{"compound": "reaction Ru(Cp)* → Ru(cyclo[CCHCHCHCH])* + H* on Ru(0001) precovered with 3.9 O per nm²", "system": "in-plane cell area 1.02 nm²", "method": "r2SCAN+rVV10//rev-vdW-DF2", "remark": "this method puts whole depositions too far uphill", "reaction energy with each species adsorbed separately [eV]": 0.58}
{"compound": "a-Si₃N₄ surface bearing 4.3 NH₂ groups and 4.3 NH groups per nm²", "system": "reaction Ge2H6 → Ge2H5* + H* (with the H going to the surface's N, opening one of the surface's Si-N bonds), A = 1.16 nm² per cell", "method": "optB88-vdW//r2SCAN+rVV10", "remark": "not checked against measurements; its edge-sharing tetrahedra may be unusually reactive; one patch of a glass that a learned potential made; the slab has a lower form", "reaction energy to the adsorbed products, relative to the separated reactants [eV]": -0.22}
{"compound": "the reaction Al(C2H5)2* + NiCl2* → Al(C2H5)2Cl* + NiCl* on Al/Ni-terminated NiAl(110)", "method": "optB88-vdW//rev-vdW-DF2", "remark": "this method puts whole depositions too far uphill", "reaction energy with each species adsorbed separately [eV]": -0.11}
{"compound": "the reaction BH2Cl* → BHCl* + H* on Cu(111)", "method": "RPBE//rev-vdW-DF2", "remark": "not checked against measurements", "reaction energy with each species adsorbed separately [eV]": 0.20}
{"compound": "C₂H₅* + O* → C₂H₄* + OH* step on the (211) surface of Rh", "method": "r2SCAN+rVV10//rev-vdW-DF2", "remark": "not checked against measurements; the slab's lower magnetic state isn't used", "reaction energy with each species adsorbed separately [eV]": -0.63}
{"compound": "elementary step SiF₂I₂* + * → SiFI₂* + F* on Mo₃Si(110) with Si termination", "method": "optB88-vdW//rev-vdW-DF2", "remark": "not checked against measurements", "reaction energy with each species adsorbed separately [eV]": -0.35}
{"compound": "dissociation step O₂(a) → 2 O(a) over Ir(111) with an adlayer of 1.9 CH₂CHCH₂ per nm²", "system": "in-plane cell area 1.03 nm²", "method": "RPBE//rev-vdW-DF2", "remark": "not checked against measurements", "reaction energy with each species adsorbed separately [eV]": -2.01}
{"compound": "amorphous HfO₂ with 6.7 OH per 100 Å² of surface", "system": "reaction [C2H2N3]* + Hf(NMe2)4 → NMe2* + [C2H2N3]Hf(NMe2)3* (Hf(NMe2)4 = tetrakis(dimethylamido)hafnium) at a full inhibitor layer of 1,2,4-triazole (bound by triazole + OH* → C2H2N3* + H2O; 4.2 per nm²), A = 1.19 nm² per cell", "method": "r2SCAN+rVV10", "remark": "not checked against measurements; one patch of a glass that a learned potential made", "reaction energy to the adsorbed products, relative to the separated reactants [eV]": -1.11}
{"compound": "the reaction MoF6* + AlH2* → MoF5* + AlH2F* on Mo(110)", "method": "rev-vdW-DF2", "remark": "this method puts whole depositions too far uphill; an adsorbed state has a lower form, perhaps behind a barrier", "reaction energy with each species adsorbed separately [eV]": -2.69}
{"compound": "elementary step SiHI₂* + * → SiI₂* + H* on CoSi₂(111) with Si termination", "method": "rev-vdW-DF2", "remark": "not checked against measurements", "reaction energy with each species adsorbed separately [eV]": -0.21}
{"compound": "*CH₃CH₂CH₂ → *CH₃CH₂CH + *H on the Al/Sc-terminated Al₃Sc(111) facet", "method": "r2SCAN+rVV10//rev-vdW-DF2", "remark": "not checked against measurements", "reaction energy with each species adsorbed separately [eV]": -0.41}
{"compound": "H-covered Si(001)-2×1 with rebonded SB steps", "system": "reaction SiHSiH3(g) + H* → SiH2(SiH3)* (insertion in a surface bond) at a surface Si atom that is rebonded to a step, 4.73 nm² cell", "method": "RPBE//r2SCAN+rVV10", "remark": "not checked against measurements; a structure isn't fully relaxed", "reaction energy ΔE, separated reactants → product [eV]": -2.33}
{"compound": "methylated amorphous SiO₂ with 2.8 × 10¹⁴ Si-CH₃/cm² and 1.4 × 10¹⁴ OH/cm² (SiOCH model)", "system": "reaction O-H* + HfCp2Cl2 → O-Hf(C5H5)2Cl* + HCl (HfCp2Cl2 = dichlorobis(cyclopentadienyl)hafnium), A = 1.45 nm² per cell", "method": "ωB97M-V//r2SCAN+rVV10", "remark": "not checked against measurements; one patch of a glass that a learned potential made; the slab may have a lower form", "reaction energy to the adsorbed products, relative to the separated reactants [eV]": -0.69, "reaction energy to the fully separated products, referenced to the separated reactants [eV]": -0.26, "reaction energy between isolated reactants and isolated products, surface annealed [eV]": -0.37, "energy of desorption of the volatile product [eV]": 0.43}
{"compound": "pristine W(110)", "system": "reaction Ru(tmm)(CO)3 → Ru(tmm)(CO)2* + CO* (Ru(tmm)(CO)3 = tricarbonyl(trimethylenemethane)ruthenium) at a full inhibitor layer of (dimethylamino)trimethylsilane (bound by SiMe3(NMe2) → SiC5H14N* + ½ H2; 2.0 per nm²), A = 1.48 nm² per cell", "method": "rev-vdW-DF2//r2SCAN+rVV10", "remark": "not checked against measurements; the inhibitors move aside, over an unknown barrier", "reaction energy to the adsorbed products, relative to the separated reactants [eV]": -2.96}
{"compound": "elementary step Al(CH₃)₂ClI* + TiI₃* → Ti(CH₃)I₃* + Al(CH₃)ClI* on the Al-terminated (110) surface of γ-TiAl", "method": "optB88-vdW//rev-vdW-DF2", "remark": "this method puts whole depositions too far uphill", "reaction energy with each species adsorbed separately [eV]": -0.28}
{"compound": "the reaction CCO* → CO* + C* on Co(0001)", "method": "rev-vdW-DF2", "remark": "not checked against measurements", "reaction energy with each species adsorbed separately [eV]": -0.18}
{"compound": "CNC(CH₂)NC* fragmentation step giving CNCNC* + CH₂* on an Ni(111) slab", "method": "RPBE//rev-vdW-DF2", "remark": "not checked against measurements", "reaction energy with each species adsorbed separately [eV]": 2.09}
{"compound": "bare WC(0001), ending in W", "system": "reaction MoOCl4 → MoCl4* + O*, A = 0.88 nm² per cell", "method": "RPBE//r2SCAN+rVV10", "remark": "not checked against measurements", "reaction energy to the adsorbed products, relative to the separated reactants [eV]": -4.40}
{"compound": "hydrogenated a-SiC containing 42 atom % H (Si₄₀C₄₄H₆₀ supercell)", "system": "reaction Si-H + H2 → Si-H + H2 of one molecule with one Si-H bond, averaged over 3 representative bonds", "method": "r2SCAN+rVV10", "remark": "this method missed its lab check on reaction energies; the glass is a bond-switching model; an exchange, so it measures only a rearrangement of the glass", "energy of reaction (referenced to the free gas and pristine glass, with the byproduct desorbed to the gas phase, negative when favorable) [eV]": 0.00}
{"compound": "loss of Cl from Al(N(CH₃)₂)Cl* to form Al(N(CH₃)₂)* and Cl* on the mixed Al/Ir termination of IrAl(110)", "method": "rev-vdW-DF2", "remark": "this method puts whole depositions too far uphill", "reaction energy with each species adsorbed separately [eV]": 0.69}
{"compound": "reaction Si3H8* → SiH3SiH2* + SiH3* on Si-terminated C54-TiSi2(111) precovered with 8.8 Si per nm²", "system": "in-plane cell area 1.36 nm²", "method": "rev-vdW-DF2", "remark": "not checked against measurements", "reaction energy with each species adsorbed separately [eV]": -0.88}
{"compound": "m-ZrO₂(1̄11) hydroxylated with 4.5 bridging OH nm⁻²", "system": "reaction O-H* + Hf(MeCp)2Me(OMe) → O-Hf(MeCp)2Me* + MeOH (Hf(MeCp)2Me(OMe) = methoxo(methyl)bis(methylcyclopentadienyl)hafnium), A = 1.33 nm² per cell", "method": "HSE06-D3(BJ)//r2SCAN+rVV10", "remark": "not checked against measurements", "reaction energy to the adsorbed products, relative to the separated reactants [eV]": -2.07, "reaction energy to the fully separated products, referenced to the separated reactants [eV]": -1.36, "energy of desorption of the volatile product [eV]": 0.72}
{"compound": "Si(001)-(2×1) with no spectator adsorbates around the reaction site", "system": "reaction Cl* + H* → HCl(g) (recombinative desorption) at facing atoms of two dimer rows (Ge-Cl and Ge-H), A = 2.36 nm² per surface cell", "method": "HSE06-D3(BJ)//r2SCAN+rVV10", "remark": "not checked against measurements; a state with two lone dangling bonds may have a lower, spin-polarized form", "overall reaction energy, products separated [eV]": 1.70, "energy of reaction to the adsorbed products (desorption not included) [eV]": 1.27, "energy required to desorb the gaseous product [eV]": 0.43}
{"compound": "Mo native oxide, modeled as a-MoO₃ with 4.1 OH/nm²", "system": "reaction OH* + BuSH → SBu* + H2O (BuSH = butanethiol), A = 1.46 nm² per cell", "method": "rev-vdW-DF2//r2SCAN+rVV10", "remark": "not checked against measurements; one patch of a glass that a learned potential made", "reaction energy to the adsorbed products, relative to the separated reactants [eV]": -0.07, "reaction energy to the fully separated products, referenced to the separated reactants [eV]": 1.05, "reaction energy between isolated reactants and isolated products, surface annealed [eV]": 0.88, "energy of desorption of the volatile product [eV]": 1.12}